formula, symmetry, system, functional, Li-O bond length (3 nearest O atoms) [Å], interatomic distance r between Li and its 4th–6th closest O atoms [Å]
IGZO, "R3m, #160", "substitutional lithium impurity at the indium site (Li_{In}), modeled as ordered, charge state q = -2", DFT-r2SCAN, 2.24, 2.27